DFT results

r²SCAN-D4//PBE0-D3(BJ) predicts that the gas-phase reaction BH(NMe2)2 → BH(NMe2) + NMe2 (remark: not checked against measurements) has a bond dissociation enthalpy (BDE) at 298 K of 432.2 kJ/mol. ωB97M(2)//PBE0-D3(BJ) predicts that the gas-phase reaction In(MeCp) → In + MeCp (remark: not checked against measurements; spin-orbit coupling is treated only roughly) has a bond dissociation enthalpy (BDE) at 298 K of 309.6 kJ/mol. CCSD(T)//PBE0-D3(BJ) predicts that the gas-phase reaction Cu(nacnac)(C2Me2) → Cu(nacnac) + butyne (C2Me2: 2-butyne, butyne: 2-butyne, nacnac: N,N'-dimethyl-2,4-pentanediiminato) has a bond dissociation enthalpy (BDE) at 298 K of 123.5 kJ/mol. CCSD(T)//PBE0-D3(BJ) predicts that the gas-phase reaction InCl3(py) → InCl3 + pyridine (py: pyridine) has a bond dissociation enthalpy (BDE) at 298 K of 138.4 kJ/mol. ωB97M(2)//PBE0-D3(BJ) gives the gas-phase reaction Pt(CO)3(PH3) → Pt(CO)2(PH3) + CO (remark: not checked against measurements) a bond dissociation enthalpy (BDE) at 298 K of 68.2 kJ/mol. ωB97M-V//PBE0-D3(BJ) gives the gas-phase reaction V(O)H3 → V(O)H2 + H (remark: not checked against measurements) a bond dissociation enthalpy (BDE) at 298 K of 201.3 kJ/mol, a ΔG_rxn at 298 K and 1 bar of 164 kJ/mol, a ΔG_rxn at 500 K and 1 bar of 138 kJ/mol and a ΔG_rxn at 700 K and 1 bar of 111 kJ/mol. CCSD(T)//PBE0-D3(BJ) predicts that the gas-phase reaction AlH2(NH2) → AlH(NH2) + H (remark: not checked against measurements) has a bond dissociation enthalpy (BDE) at 298 K of 360.3 kJ/mol. ωB97M-V//PBE0-D3(BJ) gives the gas-phase reaction ZrH → Zr + H (remark: not checked against measurements; spin-orbit coupling is treated only roughly; a ground state's spin is unsure) a bond dissociation enthalpy (BDE) at 298 K of 247.8 kJ/mol, a ΔG_rxn at 298 K and 1 bar of 224 kJ/mol, a ΔG_rxn at 500 K and 1 bar of 207 kJ/mol and a ΔG_rxn at 700 K and 1 bar of 189 kJ/mol. r²SCAN-D4//PBE0-D3(BJ) predicts that the gas-phase reaction MnCp(CO)2(NCMe) → MnCp(CO)(NCMe) + CO (NCMe: acetonitrile) (remark: this method missed its lab check) has a bond dissociation enthalpy (BDE) at 298 K of 201.4 kJ/mol. ωB97M-V//PBE0-D3(BJ) gives the gas-phase reaction Mg(SiH3)Cl → MgCl + SiH3 (remark: not checked against measurements) a bond dissociation enthalpy (BDE) at 298 K of 256.3 kJ/mol, a ΔG_rxn at 298 K and 1 bar of 214 kJ/mol, a ΔG_rxn at 500 K and 1 bar of 184 kJ/mol and a ΔG_rxn at 700 K and 1 bar of 155 kJ/mol. r²SCAN-D4//PBE0-D3(BJ) gives the gas-phase reaction AlMe2(iPr-amd) → AlMe2 + iPr-amd (iPr-amd: N,N'-diisopropylacetamidinato) (remark: not checked against measurements) a bond dissociation enthalpy (BDE) at 298 K of 483.8 kJ/mol. r²SCAN-D4//PBE0-D3(BJ) predicts that the gas-phase reaction Bi(iPr)Cl2 → BiCl2 + iPr (remark: not checked against measurements) has a bond dissociation enthalpy (BDE) at 298 K of 169.2 kJ/mol. CCSD(T)//PBE0-D3(BJ) gives the gas-phase reaction SO2Cl2 → SOCl2 + O (remark: not checked against measurements) a bond dissociation enthalpy (BDE) at 298 K of 386.0 kJ/mol. PBE0-D3(BJ) predicts that the gas-phase reaction Nb(vinyl)Cl4 → NbCl4 + vinyl (remark: not checked against measurements) has a bond dissociation enthalpy (BDE) at 298 K of 192.1 kJ/mol and a reaction entropy change at 298 K, 1 bar of 172 J/(mol K). r²SCAN-D4//PBE0-D3(BJ) gives the gas-phase reaction GeMe3 → GeMe2 + Me (remark: a structure keeps a stray imaginary mode) a bond dissociation enthalpy (BDE) at 298 K of 205.4 kJ/mol. PBE0-D3(BJ) predicts that the gas-phase reaction SeMe(NHtBu) → SeMe + NHtBu (remark: not checked against measurements) has a bond dissociation enthalpy (BDE) at 298 K of 220.0 kJ/mol and a reaction entropy change at 298 K, 1 bar of 175 J/(mol K).